Computed values

At the r²SCAN+U level, CaNiOs2O8 (Cmmm) shows a principal component of the electric field gradient at the osmium site of 17.3 ×10²¹ V/m², an EFG asymmetry (Os) of 0.19, an absolute value of the nuclear quadrupole coupling constant of osmium of 361 MHz and a max. NQR freq. (Os) of 181 MHz.

According to r2SCAN, CeAuAl (Pnma) has a principal component of the electric field gradient at the gold site of 12.8 ×10²¹ V/m², an EFG asymmetry (Au) of 0.54, an absolute value of the nuclear quadrupole coupling constant of gold of 170 MHz and a max. NQR freq. (Au) of 89.0 MHz.

According to r²SCAN+rVV10, TlHgBr2F (P21/m) has a principal component of the electric field gradient at the mercury site of -10.2 ×10²¹ V/m², an EFG asymmetry (Hg) of 0.53, an absolute value of the nuclear quadrupole coupling constant of mercury of 95.6 MHz and a max. NQR freq. (Hg) of 50.0 MHz.

According to r2SCAN, Ir5PtAl6 (Cmmm) has a principal component of the electric field gradient at the platinum site of 10.7 ×10²¹ V/m² and an EFG asymmetry (Pt) of 0.05.

According to r2SCAN, BaHg2O2Cl2 (P4/mbm) has a principal component of the electric field gradient at the mercury site of -56.2 ×10²¹ V/m² and an EFG asymmetry (Hg) of 0.06.

At the r2SCAN level, Mg3AuIn (Pm-3m) shows a principal component of the electric field gradient at the gold site of -17.3 ×10²¹ V/m², an EFG asymmetry (Au) of 0.00, an absolute value of the nuclear quadrupole coupling constant of gold of 229 MHz and a max. NQR freq. (Au) of 115 MHz.

At the r2SCAN level, ScPtSi (P-6m2) shows a principal component of the electric field gradient at the platinum site of 37.6 ×10²¹ V/m² and an EFG asymmetry (Pt) of 0.00.

At the r2SCAN level, YAuSb (P63/mmc) shows a principal component of the electric field gradient at the gold site of -7.25 ×10²¹ V/m², an EFG asymmetry (Au) of 0.00, an absolute value of the nuclear quadrupole coupling constant of gold of 95.9 MHz and a max. NQR freq. (Au) of 47.9 MHz.

At the r2SCAN level, Ba5Hg (C2/m) shows a principal component of the electric field gradient at the mercury site of -8.22 ×10²¹ V/m², an EFG asymmetry (Hg) of 0.51, an absolute value of the nuclear quadrupole coupling constant of mercury of 76.9 MHz and a max. NQR freq. (Hg) of 40.1 MHz.

At the r²SCAN+U level, BaLa3Ti4O12 (P1) shows a principal component of the electric field gradient at the barium site of -5.71 ×10²¹ V/m², an EFG asymmetry (Ba) of 0.18, an absolute value of the nuclear quadrupole coupling constant of barium of 32.6 MHz and a max. NQR freq. (Ba) of 16.4 MHz.

According to r2SCAN, KNaOsO4 (I-4) has a principal component of the electric field gradient at the osmium site of 26.9 ×10²¹ V/m², an EFG asymmetry (Os) of 0.00, an absolute value of the nuclear quadrupole coupling constant of osmium of 559 MHz and a max. NQR freq. (Os) of 279 MHz.

At the r2SCAN level, PdPt (I41/amd) shows a principal component of the electric field gradient at the palladium site of -0.20 ×10²¹ V/m², an absolute value of the nuclear quadrupole coupling constant of palladium of 3.16 MHz, a max. NQR freq. (Pd) of 0.947 MHz, a principal component of the electric field gradient at the platinum site of 0.76 ×10²¹ V/m² and an EFG asymmetry (Pt) of 0.00.

At the r2SCAN level, Sc2HfIr3 (P4/mmm) shows a principal component of the electric field gradient at the hafnium site of -3.00 ×10²¹ V/m².

According to r2SCAN, AgAu2Sn4 (C2/m) has a principal component of the electric field gradient at the gold site of 7.51 ×10²¹ V/m², an EFG asymmetry (Au) of 0.05, an absolute value of the nuclear quadrupole coupling constant of gold of 99.4 MHz and a max. NQR freq. (Au) of 49.7 MHz.

According to r2SCAN, NbV2Ir (P42/mmc) has a principal component of the electric field gradient at the iridium site of -3.04 ×10²¹ V/m², an EFG asymmetry (Ir) of 0.14, an absolute value of the nuclear quadrupole coupling constant of iridium of 59.9 MHz and a max. NQR freq. (Ir) of 30.1 MHz.

At the r2SCAN level, CaYAuGa (P4mm) shows a principal component of the electric field gradient at the gold site of -3.38 ×10²¹ V/m², an EFG asymmetry (Au) of 0.00, an absolute value of the nuclear quadrupole coupling constant of gold of 44.7 MHz and a max. NQR freq. (Au) of 22.3 MHz.

According to r2SCAN, Eu3Au2 (R-3) has a principal component of the electric field gradient at the gold site of -11.4 ×10²¹ V/m², an EFG asymmetry (Au) of 0.73, an absolute value of the nuclear quadrupole coupling constant of gold of 151 MHz and a max. NQR freq. (Au) of 82.1 MHz.

At the r²SCAN+rVV10 level, Hg2CdTeSe2 (Cmc21) shows a principal component of the electric field gradient at the mercury site of -1.52 ×10²¹ V/m², an EFG asymmetry (Hg) of 0.72, an absolute value of the nuclear quadrupole coupling constant of mercury of 14.2 MHz and a max. NQR freq. (Hg) of 7.70 MHz.

At the r2SCAN level, Ca8MgPt2 (C2/m) shows a principal component of the electric field gradient at the platinum site of -4.69 ×10²¹ V/m² and an EFG asymmetry (Pt) of 0.21.

At the r2SCAN level, CaYIrAg (P4mm) shows a principal component of the electric field gradient at the iridium site of 4.17 ×10²¹ V/m², an EFG asymmetry (Ir) of 0.00, an absolute value of the nuclear quadrupole coupling constant of iridium of 82.2 MHz and a max. NQR freq. (Ir) of 41.1 MHz.

According to r2SCAN, Sr2LaMg2In2 (R-3m) has a principal component of the electric field gradient at the strontium site of 0.28 ×10²¹ V/m², an EFG asymmetry (Sr) of 0.00, an absolute value of the nuclear quadrupole coupling constant of strontium of 2.03 MHz, a max. NQR freq. (Sr) of 0.338 MHz, a principal component of the electric field gradient at the lanthanum site of 0.60 ×10²¹ V/m² and an EFG asymmetry (La) of 0.00.

According to r²SCAN+rVV10, Cs6AuH2Br3 (C2/m) has a principal component of the electric field gradient at the gold site of 2.12 ×10²¹ V/m², an EFG asymmetry (Au) of 0.80, an absolute value of the nuclear quadrupole coupling constant of gold of 28.1 MHz and a max. NQR freq. (Au) of 15.5 MHz.

At the r2SCAN level, Sr2RhPt3Sb4 (P-4m2) shows a principal component of the electric field gradient at the rhodium site of 1.03 ×10²¹ V/m².

According to r2SCAN, LaNiAuGa2 (P4/nmm) has a principal component of the electric field gradient at the gold site of -4.64 ×10²¹ V/m², an EFG asymmetry (Au) of 0.00, an absolute value of the nuclear quadrupole coupling constant of gold of 61.3 MHz and a max. NQR freq. (Au) of 30.7 MHz.

At the r2SCAN level, Zr3PdPt2In2Ga (Amm2) shows a principal component of the electric field gradient at the platinum site of 21.9 ×10²¹ V/m² and an EFG asymmetry (Pt) of 0.23.

At the r2SCAN level, TaAu2Zn (P4/mmm) shows a principal component of the electric field gradient at the gold site of -2.29 ×10²¹ V/m² and an EFG asymmetry (Au) of 0.00.

According to r2SCAN, SrIrAs2 (R-3m) has a principal component of the electric field gradient at the iridium site of 9.71 ×10²¹ V/m² and an EFG asymmetry (Ir) of 0.00.

According to r²SCAN+rVV10, FrLaHgS3 (Cmcm) has a principal component of the electric field gradient at the mercury site of -26.7 ×10²¹ V/m², an EFG asymmetry (Hg) of 0.08, an absolute value of the nuclear quadrupole coupling constant of mercury of 250 MHz and a max. NQR freq. (Hg) of 125 MHz.

According to r2SCAN, Hf2ZrIrAu2Al3 (Amm2) has a principal component of the electric field gradient at the iridium site of -13.5 ×10²¹ V/m², an EFG asymmetry (Ir) of 0.06, an absolute value of the nuclear quadrupole coupling constant of iridium of 266 MHz and a max. NQR freq. (Ir) of 133 MHz.

At the r2SCAN level, IrPdPt (C2/m) shows a principal component of the electric field gradient at the platinum site of 1.43 ×10²¹ V/m² and an EFG asymmetry (Pt) of 0.49.

At the r2SCAN level, Ti2IrPdCu2Ga2 (P-4m2) shows a principal component of the electric field gradient at the iridium site of 1.10 ×10²¹ V/m² and an EFG asymmetry (Ir) of 0.00.

According to r2SCAN, CePtGa3 (I4mm) has a principal component of the electric field gradient at the platinum site of -1.44 ×10²¹ V/m² and an EFG asymmetry (Pt) of 0.44.